Q: What does r²SCAN give for ZrGdB<sub>4</sub> (P6/mmm, no. 191)?
A: The largest atomic moment is 7.07 μB, the magnetisation is 0.00 T, the size of the spin polarisation at Fermi level is 0.00 % and the lead of parallel spins over the best other order is -14 meV per magnetic atom.

Q: What does r²SCAN give for Ca3RuO6 (R-3)?
A: The largest atomic moment is 1.17 μB, the magnetisation is 0.17 T, the size of the spin polarisation at Fermi level is 100 % and the lead of parallel spins over the best other order is 17 meV per magnetic atom.

Q: What does r2SCAN+U give for V<sub>2</sub>PdO<sub>6</sub> (P4<sub>2</sub>/mnm, no. 136)?
A: The largest atomic moment is 0.78 μB, the magnetisation is 0.00 T and the lead of parallel spins over the best other order is -20 meV per magnetic atom.

Q: What does r²SCAN give for LaMoO4 (C2/c)?
A: The largest atomic moment is 0.44 μB, the magnetisation is 0.00 T and the lead of parallel spins over the best other order is -2 meV per magnetic atom.